Simulation summary

Calculations on the initial uptake of bis(ethylcyclopentadienyl)ruthenium after the inhibitor acetylacetone (enol) (100 Pa; a full layer wherever it stays) on clean Ru(0001) vs. methylated amorphous SiO2 as a proxy for SiOCH, with Si-CH3 and OH densities of 2.8 and 1.4 nm⁻² (p_precursor = 10 Pa) with transition-state theory on r²SCAN+rVV10 (no better than guessing on published processes) (remark: this method missed its lab check on sticking probabilities; first steps on ideal surfaces, not a film's selectivity; one patch of a glass that a learned potential made; the slab may have a lower form; this approach missed its lab check on selectivity; uptake on Ru(0001) is rough; uptake on SiOCH may be too high) yield a log10 of the ratio of the uptake rate on Ru(0001) to that on SiOCH at 250 °C of 15.0 and a log10 of the ratio of the uptake rate on Ru(0001) to that on SiOCH at 350 °C of 11.7.